compound & system & functional & remark & result \\
\hline
H at an interstitial site in amorphous In-W-Zn oxide (In:W:Zn = 3:1:2 at. ratio) & averaged over the O sites of 2 In + 2 Zn type & r²SCAN & a learned potential made the glass; not checked against measurements & relative site energy versus the average O site (q = +1) -0.11 eV \\
amorphous-phase CaMgSi2O6 & reaction Si-O + HF → Si-F + H-O of one molecule with one Si-O bond, attack at Si with 4 O nearest neighbors, breaking a typical 1.67 Å bond to O, which has 2 Si and 1 Ca neighbors and bond angles of 88° and 111° with that bond & rev-vdW-DF2 on r²SCAN+rVV10 geometries & the same calculation in r2SCAN+rVV10 missed its lab check on reaction energies; a learned potential made the glass; other bonds change too; the search is unsure in glasses with a metal & ΔE_r with respect to the isolated gas molecule and the empty glass host (exothermic if < 0) -0.13 eV \\
Ti diffusion along the Σ3 (111)[1-10] symmetric tilt grain boundary in fcc Al & - & GGA-PBEsol & the same calculation in r2SCAN missed its lab check & substitutional titanium energy relative to the most stable titanium state there 0.00 eV; energy difference between the substitutional Ti–vacancy pair on Al sites and the most stable state of Ti there 0.62 eV \\
single Zn atom adsorbed on TiN(111) with a monolayer of NH in the positions the next N layer would occupy & - & r²SCAN+rVV10 & this method missed its lab check on barriers; an idealized termination & adatom migration barrier for hopping in the most favorable direction 0.014 eV \\
initial complex of TaHI4 with BH3 on the gas-phase ligand-exchange pathway to TaH2I3 + BH2I & multiplicity = 1 & ωB97X-D3(BJ) & - & d(B–I) for the bond formed by the reaction 3.53 Å; Mayer bond index of the B-I bond that the reaction creates 0.00 \\
reconstruction of the F-bearing fluorinated (10-10) face of hexagonal wurtzite ZnO, after HF adsorption (1.5 molecules nm⁻²) & removal of one surface atom as H2O(g), A = 1.34 nm² per surface cell & rev-vdW-DF2//r²SCAN+rVV10 & not checked against measurements; a rebuilt layer, which a real surface needn't reach; an upper bound & ΔE_rem (minimum over sites found, any ligands supplied by the surface) 1.71 eV \\
charge-compensated Zn-doped tetragonal Hf0.5Zr0.5O2 (P42/nmc) with Zn on 3.12% of cation sites and vacancies on 1.56% of O sites & ε_xx = ε_yy = 0% referred to the polar phase's (111) plane, this phase's own lowest-energy orientation, one SQS realization, Zr16Hf15ZnO63 & GGA-PBEsol & the same calculation in r2SCAN+rVV10 missed its lab check & energy referenced to the polar Pca21 film 32.0 meV per formula unit \\
(0001) face of beta-Si3N4 carrying 6.0 NH2 sites and 6.0 NH sites per nm² & band of the antisymmetric N-C stretch of CH3 bonded to N (one mode per cell) at the reacting site after the step N-H* + SiMe3(NMe2) → N-SiMe2(NMe2)* + CH4, A_cell = 1.5 nm² & rev-vdW-DF2 & the product may have lower forms & mean bond distance of the stretching bonds 1.457 Å \\